compound  space group  case  functional  remark  result
gas-phase reaction CoCp(CO)2 + C6H5OH → Co(OC6H5)(CO)2 + CpH  -  second reactant: a molecular model of a phenolic hydroxyl; surface modeled: an oxidised carbon mask, or a resist  ωB97X-D3(BJ)  a ground state's spin is unsure  reaction entropy at 298 K and 1 bar 44.4 J/(mol K); zero-point contribution to the reaction enthalpy -13.4 kJ/mol
AlRh  Pm-3m, cubic  free-standing (110) slab, 1.05 nm thick,, [1-10] transport, 5 ML slab, 300 K  PBEsol on rescaled r2SCAN geometries  not checked against measurements  ballistic conductance per width 5.27 G₀/nm; ballistic conductance per cross-sectional area 0.389 ×10¹⁵ S/m²; ratio to the bulk's ballistic conductance per area 0.920; ratio to the bulk's conductivity (at the same constant relaxation time) 0.810
gas-phase reaction AlH2(dmap) → AlH2(CH3N(CH2)CH3) + CH3CHO  -  dmap: 1-dimethylamino-2-propoxide  transition-state theory on ωB97M(2)//PBE0-D3(BJ) with Lindemann falloff  the same calculation in ωB97M-V missed its lab check on main-group rates  log10 of the rate constant in s⁻¹ (300 °C, in 100 Pa of N2) -9.1
amorphous In-Ga-Zn-O (In:Ga:Zn = 4:2:3)  -  O atom (of a hydroxyl; neighbours Ga at 1.90 Å (which has 5 O), Zn at 1.96 Å (4 O); H at 0.981 Å; 0.98 Å from the defect) at interstitial H (charge -1; as a hydroxyl; nearest metals Zn at 2.4 Å, Ga at 2.5 Å, Zn at 3.0 Å, In at 3.2 Å and Ga at 3.3 Å)  r2SCAN ΔSCF  a learned potential made the glass; it may ionize in a larger cell; metals trap two of the electrons, and in HSE06 such forms are almost never as stable as charge +1; includes a lasting rearrangement of the glass; without the cell's charged background, about 0.2 eV higher per unit of positive charge  core-level O 1s binding-energy shift (relative to its element's mean in the defect-free film) 1.48 eV
bare W(110)  -  reaction [C5H14NSi]* + AlMe2(OiPr) → Me* + [C5H14NSi]AlMe(OiPr)* (AlMe2(OiPr) = isopropoxodimethylaluminium) at a full inhibitor layer of (dimethylamino)trimethylsilane (bound by SiMe3(NMe2) → SiC5H14N* + ½ H2; 2.0 per nm²), 1.48 nm² cell  optB88-vdW//r2SCAN+rVV10  not checked against measurements; other bonds change too  reaction energy (from the separated reactants to the adsorbed products) -0.35 eV
fluorite CaF2  -  B atom occupying a Ca lattice site  DD-RSH-CAM  -  distance from the B atom to its nearest neighbour, F (charge +1) 1.38 Å; displacement of the B atom from the lattice site (charge +1) 0.02 Å; distance from the B atom to its nearest neighbour, F (charge -1) 1.28 Å; displacement of the B atom from the lattice site (charge -1) 1.28 Å; distance from the B atom to its nearest neighbour, F (charge -2) 1.29 Å; displacement of the B atom from the lattice site (charge -2) 1.48 Å
gas-phase DEA reaction AlF2I + e⁻ → AlF2 + I⁻  -  -  CCSD(T)//ωB97X-D3(BJ)  not checked against measurements  thermochemical threshold energy at 0 K 0.51 eV
SiO2 on Si(001) (model 3)  -  Si atom (bonded to 3 O at 1.61 to 1.64 Å and 1 Si at 2.40 Å; 1.2 Å from the defect's centre; 3.3 Å into the amorphous SiO2 from the interface) at an O vacancy (charge 0; 2.7 Å into the amorphous SiO2 from the interface) in a stack  r2SCAN ΔSCF on HSE06 geometries  atoms' shifts narrowly missed their lab check; one small model of the interface; the frozen core made Si's shifts 12% too large in test molecules  core-level Si 2p binding-energy shift (relative to the same atom without the defect) -0.77 eV
polar orthorhombic (Pca21) HfO2 with 12.5% Ce on the cation sites, the dopants filling adjacent cation planes in turn, normal to the b axis  -  no applied stress, Hf28Ce4O64 supercell, polarization reversed uniformly by way of the tetragonal phase  r2SCAN+rVV10  -  mean travel of the anions relative to the cations 0.531 Å; effective charge of an anion over its travel -1.93 e
Cl at the Σ13 (320)[001] symmetric tilt grain boundary in fcc Cu  -  one solute atom per 0.69 nm²  RPBE  only its sign in r2SCAN was checked against measurements  Rice-Wang change in the work of separation per solute atom (negative if embrittling) (solute at its most stable site on either fracture surface) -2.88 eV
CH2CO* → CH2C* + O* on Ir(211)  -  -  non-spin-polarized r2SCAN+rVV10//rev-vdW-DF2  the same calculation in rev-vdW-DF2 missed its lab check; these minima needn't be the lowest  forward barrier from the local minimum just before the transition state 0.381 eV; reverse barrier from the local minimum just after the transition state 0.621 eV
I loss from TiI4* to form TiI3* and I* on the Si-terminated (111) facet of C54-type TiSi2 already bearing 10.3 Cl adatoms per nm²  -  periodic surface cell of 1.36 square nanometres  optB88-vdW//rev-vdW-DF2  the same calculation in rev-vdW-DF2 missed its lab check on clean surfaces' barriers; the layer has a lower arrangement that the search missed; the surface itself rearranges; counts from the reactant's rearranged layer; the top may be too high, as its layer is in a higher form than the reactant's; may include a further rebuilding of the surface  energy of the transition state relative to the gas-phase reactant 0.58 eV
free-standing TiO2(001) thin film (rutile, P42/mnm, 10 cation layers)  -  εxx = εyy = -2%, clean slab  r2SCAN+rVV10  not checked against measurements  spacing between cation layers 1 and 2 (counted from the face with the higher vacuum level) 0.822 Å; spacing between cation layers 2 and 3 (counted from the face with the higher vacuum level) 2.089 Å; spacing between cation layers 3 and 4 (counted from the face with the higher vacuum level) 1.075 Å; spacing between cation layers 4 and 5 (counted from the face with the higher vacuum level) 1.902 Å; spacing between cation layers 5 and 6 (counted from the face with the higher vacuum level) 1.139 Å; spacing between cation layers 6 and 7 (counted from the face with the higher vacuum level) 1.901 Å
isolated neutral Kr–Tl atom pair  -  state: lowest found, energy reference: free atoms  scalar-relativistic r2SCAN  not checked against measurements; lacks spin-orbit coupling, which matters here  interaction energy (1.1 Å apart) 169.7 eV; interaction energy (1.2 Å apart) 112.8 eV; interaction energy (1.3 Å apart) 76.50 eV; interaction energy (1.4 Å apart) 52.61 eV; interaction energy (1.5 Å apart) 36.56 eV; interaction energy (1.6 Å apart) 25.61 eV
the gas-phase dissociative electron attachment e⁻ + SeO2(OH)2 → SeO(OH)2 + O⁻  -  -  B2GP-PLYP-D3(BJ)//ωB97X-D3(BJ)  not checked against measurements  thermochemical threshold energy at 0 K 1.03 eV
H atom loss from gaseous P2H4 to form PH2PH  -  parent molecule: diphosphane  PBE0-D3(BJ)//ωB97X-D3(BJ)  not checked against measurements  bond dissociation energy at 0 K 3.18 eV
F on S's site in free-standing monolayer 1T-ZrS2  -  -  HSE06  depends on the cell's size; not checked against measurements  formation energy when neutral (from F2 gas and α-S) -1.96 eV
gas-phase dissociative ionization e⁻ + GaPhCl2 → GaPhCl + Cl⁺ + 2 e⁻  -  -  PBE0-D3(BJ)//ωB97X-D3(BJ)  not checked against measurements  thermochemical threshold energy at 0 K 17.33 eV
fragmentation of adsorbed CH3N(CH3)CH2CNCH3 into CH3NCCH2 and N(CH3)2 adspecies on Si-terminated CoSi2(111)  -  -  RPBE//rev-vdW-DF2  -  activation barrier from the adsorbed reactant 0.72 eV
O2* on Al-terminated RuAl(100)  -  -  detailed balance with unit sticking on rev-vdW-DF2  this method missed its lab check on binding energies  log10 of the desorption rate constant in s⁻¹ (200 °C) -19.9; log10 of the desorption rate constant in s⁻¹ (300 °C) -13.7; log10 of the desorption rate constant in s⁻¹ (400 °C) -9.3
amorphous In-Ga-Zn-O (In:Ga:Zn = 10:1:1)  -  In atom (with a share of the trapped electrons; neighbours O at 2.14, 2.14, 2.15 and 2.16 Å; nearest metal In at 3.13 Å; 1.84 Å from the defect) at an O vacancy (charge 0; the missing O was bonded to 3 In; nearest metals In at 1.8 Å, In at 2.3 Å, In at 2.3 Å, In at 3.1 Å and In at 3.6 Å)  r2SCAN  a learned potential made the glass; it may ionize in a larger cell  gain of s electrons in the atom's sphere (relative to the same atom without the defect) 0.09
the reaction Mo(N(CH3)2)2* → Mo(N(CH3)2)* + N(CH3)2* on Mo(321)  -  -  optB88-vdW//rev-vdW-DF2  the same calculation in rev-vdW-DF2 missed its lab check  activation barrier from the adsorbed reactant 0.37 eV
bare TiN(100)  -  reaction Mo(PhEt)2 → Mo(PhEt)* + PhEt* (Mo(PhEt)2 = bis(ethylbenzene)molybdenum) at a full inhibitor layer of aniline (bound by aniline → C6H6N* + ½ H2; 4.5 per nm²), less one molecule per cell,, 1.78 nm² cell  optB88-vdW//r2SCAN+rVV10  not checked against measurements; a structure isn't fully relaxed; from a constrained structure, not a true saddle  transition-state energy (relative to the separated reactants) 4.26 eV; shift of the transition-state energy by the inhibitor (inhibited less uninhibited surface, each at its best site) 4.42 eV
in-plane O_Se + V_Se pair in a suspended 2H-WSe2 monolayer  -  -  r2SCAN+rVV10  not checked against measurements  formation energy when neutral (from O2 gas and solid Se) 1.12 eV
amorphous Al2O3 with 7.2×10¹⁴ OH/cm²  -  reaction Hf(MeCp)2Me(OMe) → Hf(MeCp)2(OMe)* + Me* (Hf(MeCp)2Me(OMe) = methoxo(methyl)bis(methylcyclopentadienyl)hafnium), 2.22 nm² periodic slab model  HSE06-D3(BJ)//r2SCAN+rVV10  r2SCAN+rVV10 missed its lab check on barriers; one patch of a glass that a learned potential made; the slab has a lower form  transition-state energy (relative to the separated reactants) -0.42 eV
the gas-phase ion-pair formation e⁻ + SiFCl2I → SiFClI⁺ + Cl⁻ + e⁻  -  -  B2GP-PLYP-D3(BJ)//ωB97X-D3(BJ)  not checked against measurements  thermochemical threshold energy at 0 K 8.86 eV
gaseous SnCl3(OPh)  -  name: trichloro(phenoxo)tin  ωB97M-V//ωB97X-D3(BJ)  not checked against measurements  vertical ionization energy 8.82 eV; adiabatic ionization energy 8.14 eV; vertical electron affinity 1.08 eV; adiabatic electron affinity 2.44 eV; anion vertical detachment energy 3.74 eV
gas-phase dissociative electron attachment e⁻ + Se(vinyl) → Se + C2H3⁻  -  -  r2SCAN-D4//ωB97X-D3(BJ)  not checked against measurements  thermochemical threshold energy at 0 K 2.74 eV
gas-phase reaction Ga(OMe)3 + NH3 → Ga(NH2)(OMe)2 + MeOH  -  -  transition-state theory on PBE0-D3(BJ)  not checked against measurements; the saddle lies below the separated products; the reactants first form a complex; the barrier from the reactants' complex may be much higher  log10 of the rate per molecule in s⁻¹ under 100 Pa of the co-reactant (200 °C) 5.7; log10 of the rate per molecule in s⁻¹ under 100 Pa of the co-reactant (300 °C) 5.2; log10 of the rate per molecule in s⁻¹ under 100 Pa of the co-reactant (400 °C) 4.8
zinc-blende GaSb  F-43m  interstitial W  r2SCAN+rVV10  this charge state isn't settled  Bader charge of the W atom (defect charge +2) 0.43 e
Nd-doped wurtzite AlN with Nd on 8.33% of cation sites  -  cell and ions relaxed to zero stress, single Al44Nd4N48 SQS cell  r2SCAN+rVV10  this method missed its lab check  optical permittivity perpendicular to c 4.62; optical permittivity along c 4.76
proton bound to O at the head-to-tail 90° domain wall on (011) in polar orthorhombic (Pca21) HfO2  -  a twin that exchanges b and c, by the operation (a,c,b), charge +1, defect at (0.25, 0.75, 0.75) of the non-polar parent's cell, 3-fold O site, one defect per 74 Å² of wall  r2SCAN+rVV10  not checked against measurements; the periodic cell distorts the wall's potential step; the wall slides freely from some places; the wall is held partway through a step, so it depends on the defects' spacing; uncorrected for its images' field, which can attract the wall  binding energy to the wall (positive if they attract) 0.294 eV